compound, symmetry, case, method, result
MgHg₆Se₅Te₂, R3m, biaxially strained by -2.4% in the (0001) plane, DFT-PBEsol, minimum optical phonon frequency ω_min at the Γ point (imaginary modes negative) 12.95 cm^-1
Sr₂OTe, P4/nmm, -, DFT-PBEsol, calculated band gap 1.83 eV